B2CS (No. 160), under biaxial strain of +2.4% in the (11-20) plane, other dimensions fixed | GLLB-SC | theoretical minimum direct band gap: 3.646 eV
NiN6H12O4 (C2/m), +2.4% uniaxial strain along [010] | r2SCAN+rVV10 | first-shell H bond distance (max.): 1.022 Å | mean strain normal to the load axis: -0.468 %
Eu3GaO (No. 221) | SevenNet-0 (machine-learned potential) | atomic volume: 24 Å3/atom
W3MoO12 (Cm), +2.4% uniaxial strain along [100] | r2SCAN meta-GGA | first-shell Mo bond distance (max.): 1.763 Å | mean strain normal to the load axis: -0.922 %